orthorhombic niobium boride (Nb5B6) [Cmmm], a < b setting by TASK (remark: not checked against measurements) -> Fermi surface area summed over both spins 24.2 Å⁻², mean Fermi velocity 6.91 ×10⁵ m/s, density of states at the Fermi level 0.255 states/(eV atom)
WNi4 [I4/m] by r²SCAN + spin-orbit coupling (remark: not checked against measurements) -> Fermi surface area summed over both spins 24.3 Å⁻², mean Fermi velocity 2.59 ×10⁵ m/s, density of states at the Fermi level 0.901 states/(eV atom)
tetragonal yttrium platinum silicide (YPt2Si2) [I4/mmm] by RPBE (remark: not checked against measurements; the lattice has imaginary phonons at 295 K in one or more functionals) -> Fermi surface area summed over both spins 26.8 Å⁻², mean Fermi velocity 5.87 ×10⁵ m/s, density of states at the Fermi level 0.575 states/(eV atom)
tetragonal lanthanum copper silicide (LaCu2Si2) [I4/mmm] by HSE06 hybrid DFT (remark: not checked against measurements) -> Fermi surface area summed over both spins 20.1 Å⁻², mean Fermi velocity 9.26 ×10⁵ m/s, density of states at the Fermi level 0.242 states/(eV atom)
tetragonal intermetallic Lu2Au2In [P4/mbm] by TASK (remark: not checked against measurements; the lattice has imaginary phonons at 295 K in one or more functionals) -> Fermi surface area summed over both spins 20.1 Å⁻², mean Fermi velocity 6.86 ×10⁵ m/s, density of states at the Fermi level 0.478 states/(eV atom)